{"formula": "reaction of cyclopentadienylzirconium trichloride (ZrCpCl3*) with Al(CH3)2Cl* to ZrCpCl2* + Al(CH3)2Cl2* on Al-terminated D0_23 ZrAl3(110)", "xc": "harmonic transition-state theory on optB88-vdW//rev-vdW-DF2", "remark": "the same calculation in rev-vdW-DF2 missed its lab check on barriers; further bonds break past the saddle", "log10 of the forward rate constant in s⁻¹ at 200 °C, per site at unit coverages": 2.0, "log10 of the forward rate constant in s⁻¹ at 300 °C, per site at unit coverages": 3.7, "log10 of the forward rate constant in s⁻¹ at 400 °C, per site at unit coverages": 4.9, "log₁₀(k_−1/s⁻¹), reverse step, per site with θ = 1 for each reacting adsorbate, T = 300 °C": 0.8}
{"formula": "boron-doped amorphous silica (4 B per 15 Si, Si30B8O72 supercell)", "case": "one H2O molecule, at one cell's bottleneck, in a ring of 6 Si, 2 B and 8 O atoms, centred 2.18 Å from the nearest atom of the undisturbed glass, closest contact H to O 1.62 Å", "xc": "r2SCAN on r2SCAN+rVV10 geometries", "remark": "not checked against measurements; the glass is a bond-switching model", "E_TS − E_gas for permeation (TS: highest point of the easiest path through the glass, gas: free-gas reference state) [eV]": 0.55, "diffusion energy barrier ΔE_diff (top of the easiest pathway through the glass, with the lowest-energy site as zero) [eV]": 0.97}
{"formula": "AlH(CH3)2Cl* → AlH(CH3)Cl* + CH3* on Al-terminated Ni2Al3(10-11)", "xc": "r2SCAN+rVV10//rev-vdW-DF2", "remark": "the same calculation in rev-vdW-DF2 missed its lab check", "intrinsic activation energy of the surface step, from the adsorbed reactant [eV]": 0.27}
{"formula": "wurtzite beryllium oxide", "sg": "#186", "case": "F-Li pair (F(O)–Li(Be)), charge 0, atom: Li with 3 O at 1.79 to 1.80 Å and 1 F at 1.85 Å, part of the defect", "xc": "HSE06 ΔSCF on r2SCAN geometries", "remark": "such values missed their lab check, which had only other elements", "Li 1s core-level binding energy shift relative to substitutional Li on the Be site in charge state -1 [eV]": 1.36}